DFT results

According to HSE06 with spin-orbit coupling where it matters, averaged at 300 K, over all directions, InGe₂Te [No. 164] (carriers: both) has a direction-averaged hole mass from HSE06 of 0.27 m_e. At the r2SCAN+rVV10 level, the (110) surface of half-Heusler HfIrBi [F-43m] shows an electron work function of 4.09 eV. At the DFT (r2SCAN) level, the (0001) surface of Ga₉Al₃O₁₇ (gallium aluminum oxide) [No. 160] (remark: may be polar) shows an E_surf of 0.85 J/m2. Experiment gives Y2Si2O7 (C2/m) a density of 4.05 g/cm³ (keiviite, monoclinic, thortveitite group). At the hybrid DFT (HSE06) level, beta-YDS shows a calculated smallest direct band-gap energy Eg,dir of 6.62 eV, a ρ of 4.01 g/cm^3 and an E_compound − E_competing phases of -21 meV atom⁻¹. According to the Bethe-Salpeter equation (on r2SCAN's bands, from G0W0's gap), Li₃TlF₆ (lithium thallium fluoride) [No. 146] (gap: G0W0) has a calculated E_opt (lowest bright exciton, QP gap from G0W0) of 5.56 eV. At the r2SCAN+U level, CuZnVO₄ (copper zinc vanadium oxide) [No. 20] shows a total magnetic moment per atom of 0.00 μB/atom. According to HSE06 with spin-orbit coupling where it matters, over all directions, Hf₃OS₅ [No. 11] (carriers: electrons) has an electron effective mass m* of 0.78 m_e. At the DFT (r2SCAN) level, KSrNi2H6 [Fm-3m] shows a shear modulus G of 53 GPa and a Young modulus of 129 GPa. According to HSE06+D3, SnSbSeSF [C2/m] has a calculated smallest direct band-gap energy Eg,dir of 1.21 eV, a calculated band gap with SOC of 1.16 eV, a ρ of 5.58 g/cm^3 and an E_compound − E_competing phases of 36 meV atom⁻¹. Experiment gives MoGe2 (β, MoSi2 type, I4/mmm) a density of 8.91 g/cm³ (calculated from X-ray cell). At the DFT (r2SCAN) level, molybdenum digermanide (MoGe₂) [No. 180] shows a ρ of 8.88 g/cm^3, an E_compound − E_competing phases of 93 meV atom⁻¹, a cohesive energy of 4.51 eV atom⁻¹ and an electronic density of states at the Fermi level N(EF) of 0.07 per eV per atom. At the r2SCAN+rVV10 level, Cs₂Si₂Te₂S₃ [No. 198] shows a total magnetic moment per atom of 0.00 μB/atom. At the r2SCAN+rVV10 level, the (01-12) surface of Pt₂Hg intermetallic [No. 164] (remark: perhaps lowered by a distortion) shows an E_surf of 1.15 J/m2. According to r2SCAN+rVV10, InBi₂ intermetallic [No. 191] has a total magnetic moment per atom of 0.00 μB/atom. According to DFT (r2SCAN), Ag2ZnSiO4 [P21] has a K0 of 74 GPa. At the DFT (r2SCAN) level, CaMg2WN4 [Pmn21] shows a high-frequency dielectric constant ε∞ of 4.64, a lowest zone-centre optical mode frequency of 113 cm^-1, an ω_max(Γ) with LO–TO splitting of 930 cm^-1 and a mean wavenumber of the polar vibrational modes of 328 cm^-1. According to DFT (PBEsol), LaRu₂Ga₂B (lanthanum ruthenium gallium boride) [No. 123] has a shear modulus G of 103 GPa and a Young modulus of 252 GPa. At the perturbation theory (r2SCAN) level, Pb₂PoTe [No. 166] (temperature: 300, bands: hse06, carriers: holes, doping: 19) shows an ε∞ used in AMSET of 28.3. At the r2SCAN+rVV10, Reuss's bound at 300 K level, Be₃PoTe₂ [No. 156] shows a bulk modulus (Reuss bound) at 300 K calculated with r²SCAN of 55.8 GPa. According to hybrid DFT (HSE06), Mn₃GeO₈ [No. 6] has a largest local moment of 2.62 Bohr magnetons, a magnetization of 0.29 T and an energetic preference for ferromagnetism over the lowest-lying alternative ordering of -22 meV per magnetic atom. According to DFT (r2SCAN), Hf₂MoC₂N [No. 194] has a calculated band gap Eg of 0.00 eV. At the DFT (r2SCAN) level, the (0001) surface of CsScP2Se6 [P312] shows a valence band maximum below the vacuum level of 3.93 eV. At the hybrid DFT (HSE06) level, InSbSeS2 [Pnma] shows a calculated band gap Eg of 1.80 eV. At the DFT (r2SCAN) level, scandium monogermanide (ScGe) [No. 62] shows a total magnetic moment per atom of 0.00 μB/atom. According to Boltzmann equation in PET-MAD, on a structure that the potential relaxed and DFT didn't, K₃NaCaC₃N₆ [No. 166] (temperature: 300) has an orientationally averaged κph at T = 300 K from the BTE with MLIP force constants of 1.50 W/(m K), a BTE-calculated κ_latt in the direction of easiest heat flow at 300 K (ML interatomic potential) of 1.53 W/(m K), a LTC in the most thermally resistive direction at 300 K from the phonon Boltzmann equation with MLIP force constants of 1.43 W/(m K), an anisotropy factor κ_lat(max)/κ_lat(min) at T = 300 K from the BTE with MLIP force constants of 1.07, an average isotopically pure lattice thermal conductivity at 300 K (BTE, machine-learning potential) of 1.50 W/(m K) and a mean relative phonon linewidth at 300 K (BTE, machine-learning potential) of 5.64 %. At the r2SCAN+rVV10 level, the (112) surface of Nb₂Fe₂SnTe (niobium iron tin telluride) [No. 115] (without spin polarization) shows an E_surf of 2.32 J/m2. At the DFT (r2SCAN) level, InS₂ (indium sulfide) [No. 160] shows a transport spin polarisation Pt (negative for minority spin) of 0.00 %, an ωp,min over all directions of 2.33 eV, a largest plasma energy ħω_p along any direction of 5.81 eV, a ρλ product of 16.5 10⁻¹⁶ Ω m², a ρ0λ along the optimal transport axis of 8.2 10⁻¹⁶ Ω m² and a (ρλ)_max (worst axis) of 33.9 10⁻¹⁶ Ω m². According to DFT (r2SCAN), nickel(II) metavanadate (NiV₂O₆) [No. 12] has a ρ of 4.26 g/cm^3, an E_compound − E_competing phases of 19 meV atom⁻¹ and a cohesive energy of 5.67 eV atom⁻¹. As measured, MgGa2O4 (Fd-3m) has a thermal conductivity of 16.26 W/(m K) (spinel, single crystal, 298 K). At the Boltzmann equation in r2SCAN level, normal spinel magnesium gallium oxide (temperature: 300) shows an average lattice thermal conductivity at 300 K from the Boltzmann transport equation with r2SCAN of 22.47 W/(m K), a lowest directional κL at 300 K (r2SCAN) of 22.5 W/(m K), a ratio of largest to smallest principal lattice thermal conductivity at 300 K from the phonon Boltzmann equation at the r²SCAN level of 1.00, a r2SCAN Boltzmann-equation mean phonon linewidth relative to frequency at 300 K of 1.43 % and an off-diagonal fraction κOD/κL at 300 K (BTE, r2SCAN) of 3.58 %. At the DFT (r2SCAN) level, CuAuSe₃S [No. 11] shows a shear modulus G of 25 GPa and a Young modulus of 62 GPa. At the DFT (r2SCAN) level, Li₂RhH₃ (lithium rhodium hydride) [No. 71] shows a shear modulus G of 45 GPa and a Young modulus of 111 GPa. At the DFT (r2SCAN) level, the (110) surface of Ba₂YBiO₆ (barium yttrium bismuth oxide) [No. 12] shows an E_surf of 1.04 J/m2. According to DFT (r2SCAN), the (01-12) surface of NaGa₂As₂ (sodium gallium arsenide) [No. 166] has an electron work function of 3.55 eV.